| Crystal | Space group | Case | Theory | Remark | Result |
|---|---|---|---|---|---|
| Cs2NaAs | P63/mmc | - | r2SCAN meta-GGA | - | formation energy -0.47 eV per atom |
| SC16 GaAs | Pa-3 | V substituting for Ga, 1 in 16 | r2SCAN meta-GGA | - | energy of substitution 0.52 eV |
| BiLuO3 (100) surface | Pnma | film thickness 6.1 Å | r2SCAN meta-GGA | - | IP 5.63 eV |
| Ag2BaGeS4 (001) surface | I222 | film thickness 15.9 Å | HSE06 hybrid DFT | - | EA 3.46 eV |
| Pt2Ru5 (010) surface | Immm | film thickness 9.5 Å | DFT (PBEsol) | - | calculated E_gap 0.00 eV |
| Cd2ZnMg3S3Se3 | Cm | - | r2SCAN meta-GGA | - | effective mass of electrons 0.20 mₑ |
| Zn2AuRu | P4/mmm | neutral zinc-on-gold antisite defect, 32-site supercell | r2SCAN meta-GGA | - | density of electronic states g(E) within roughly 0.4 eV on either side of the Fermi level 0.362 states/eV per atom |
| InAg2Au2 | R3m | neutral missing gold atom (next to 9 Au and 3 In), 35-atom simulation cell, with respect to the elemental phases | DFT (PBEsol) | - | formation enthalpy 0.44 eV |
| MoTi4 (101) surface | I4/m | film thickness 8.7 Å | DFT (PBEsol) | - | work function 3.68 eV |
| W5S7Se3 | Cm | nanosheet, 2L | DFT-LDA | doubtful | EA 4.08 eV |
| GaB2P3 | Cm | neutral missing phosphorus atom (site 1 of 6), 24-site supercell | DFT-LDA | doubtful: the moment doesn't fit the electron count, so bands are partly filled on this k-mesh | net spin magnetic moment per cell 0.801 μ_B; largest local spin magnetic moment μ_spin 0.195 μ_B |
| SnFeOsZr | P-43m | - | DFT (PBEsol) | - | formation energy -0.25 eV per atom |
| Cr12Ir3Rh | Fm-3 | - | DFT (PBEsol) | - | density of electronic states g(E) within roughly 0.4 eV on either side of the Fermi level 1.373 states/eV per atom; alloy formation enthalpy from the Pm-3n parent compounds Cr3Ir and Cr3Rh -0.544 meV/atom |
| AlCuSeTe | I212121 | - | r2SCAN+rVV10+SOC | - | calculated max. energy gap near EF 1.080 eV; calculated energy of the lowest unoccupied state relative to the highest occupied state 1.080 eV |
| PrFe2Si2 | I4/mmm | - | PBEsol+SOC | doubtful: the run may have ended in a false, metastable or unconverged electronic or spin state | magnetic moment 0.01 μB/atom |
| Pd2SnSe3 | P-3m1 | (0001) surface, 10.0 Å film | HSE06 hybrid DFT | - | density of electronic states g(E) within roughly 0.2 eV on either side of the Fermi level 0.505 states/eV per atom |
| Ga7As6Sb | Cm | neutral missing arsenic atom (site 6 of 6), 42-atom simulation cell, with respect to the elemental phases | r2SCAN meta-GGA | - | formation enthalpy 3.68 eV |
| Ir6TiMg5 (001) surface | Immm | film thickness 6.5 Å | DFT (PBEsol) | - | density of electronic states g(E) within roughly 0.2 eV on either side of the Fermi level 0.942 states/eV per atom |
| CaCo2BP | I4mm | - | r2SCAN meta-GGA | doubtful: it includes the strain energy of another functional's geometry | formation energy -0.59 eV per atom |
| CuCo2Nb (110) surface | Fm-3m | film thickness 6.1 Å | vdW-DF2 | - | density of electronic states g(E) within roughly 0.2 eV on either side of the Fermi level 0.909 states/eV per atom |
| HfScSb | P4/nmm | neutral antimony-on-scandium antisite defect, 24-atom simulation cell, with respect to the elemental phases | r2SCAN+SOC | - | formation enthalpy 2.88 eV |
| HfTa4Si3 | I4/mcm | (101) surface, 11.3 Å film | r2SCAN meta-GGA | - | work function 4.10 eV |
| enargite-type Cu3PS4 | - | hafnium at the copper position (site 1 of 2), 1 out of 12 | DFT (PBEsol) | doubtful | net spin magnetic moment per cell 0.000 μ_B; largest local spin magnetic moment μ_spin 0.000 μ_B |
| NiMg2S2O2 | Cmmm | - | BEEF-vdW | doubtful: the cell and its end members may not have kept one structure | alloy formation enthalpy from the Cmmm parent compounds Mg2NiO4 and Mg2NiS4 160.6 meV/atom |
| spinel V2MgO4 | Fd-3m | chromium at the magnesium position, 1 out of 4 | DFT (PBEsol) | not the ground state | lattice parameter a 8.351 angstrom; average of the 4 shortest interatomic distances from the doping site 1.959 angstrom; relative change in mean atomic volume 0.255 % |
| PdIn | Pm-3m | Pt substituting for Pd, 1 in 16 | r2SCAN meta-GGA | - | lattice parameter a 3.274 angstrom; average of the 8 shortest interatomic distances from the doping site 2.831 angstrom; relative change in mean atomic volume 0.086 % |
| NbCsCl6 | R-3m | tin at the niobium position, 1 out of 4 | HSE06 hybrid DFT | doubtful: it includes the strain energy of another functional's geometry | energy of substitution 4.72 eV |
| Sc4Pt2AgCu | R-3m | neutral Cu-on-Ag antisite, 32-atom cell | r2SCAN meta-GGA | - | mean outward NN displacement Δr around the defect -0.029 angstrom; largest displacement of a host atom 0.055 angstrom |
| InAgAuCa (110) surface | F-43m | film thickness 9.8 Å | SG4 | - | work function 3.11 eV |
| Hf2Si | I4/mcm | - | mBEEF | - | density of electronic states g(E) within roughly 0.4 eV on either side of the Fermi level 0.454 states/eV per atom |
| HgCd2SSe2 (100) surface | I-4m2 | film thickness 6.4 Å | TASK | - | IP 5.68 eV |
| Cu4Be2SiGeSe8 | Imm2 | - | r2SCAN meta-GGA | - | volume 20.1 Å^3/atom |